crystal, case, theory, remark, ΔE vs. polar Pca21 film [meV per formula unit]
polar orthorhombic (Pca21) HfO2 with Ce on 6.25% of the cation sites, "clamped to the polar phase's (111) plane at -1% biaxial strain, in its own lowest orientation, one quasi-random Hf30Ce2O64 cell", HSE06 on r²SCAN+rVV10 geometries, not checked against measurements, 0.0
nonpolar orthorhombic Pbcn polymorph of HfO2, "in-plane cell vectors of the polar phase's (101) plane scaled by +2% biaxial strain, own orientation of lowest energy", r²SCAN, not checked against measurements, 9.0
monoclinic (P21/c) HfO2 with Al on 6.25% of the cation sites and compensating vacancies on 1.56% of the O sites, "clamped to the polar phase's (111) plane at -1% biaxial strain, in its own lowest orientation, one quasi-random Hf30Al2O63 cell", r²SCAN, not checked against measurements; the monoclinic phase is strongly distorted, -15.3
monoclinic ZrO2 (P21/c) alloyed with Ge at 6.25% of the metal sites, "-1% biaxial strain relative to the polar phase's (111) plane, lowest-energy orientation for this phase, one Zr30Ge2O64 SQS cell", HSE06 on r²SCAN+rVV10 geometries, not checked against measurements; the monoclinic phase is strongly distorted, -22.7
tetragonal (P42/nmc) ZrO2, "clamped to the polar phase's (001) plane at +1% biaxial strain, in its own lowest orientation", PBEsol, the same calculation in r2SCAN+rVV10 missed its lab check, 38.1
Ti-substituted ZrO2 with the tetragonal P42/nmc structure and an Ti cation fraction of 6.25%, "+1% biaxial strain relative to the polar phase's (001) plane, lowest-energy orientation for this phase, one Zr30Ti2O64 SQS cell", r²SCAN+rVV10, "this method missed its lab check; the tetragonal cell is distorted, and is tetragonal only on average", 19.2
polar orthorhombic (Pca21) Hf0.5Zr0.5O2 with Sc on 6.25% of the cation sites and compensating vacancies on 1.56% of the O sites, "clamped to the polar phase's (111) plane at -3% biaxial strain, in its own lowest orientation, one quasi-random Hf15Zr15Sc2O63 cell", r²SCAN+rVV10, not checked against measurements, -1.5
polar orthorhombic (Pca21) ZrO2 with Sr on 3.12% of the cation sites and compensating vacancies on 1.56% of the O sites, "0% biaxial strain relative to the polar phase's (111) plane, lowest-energy orientation for this phase, one Zr31SrO63 SQS cell", r²SCAN+rVV10, not checked against measurements, 0.0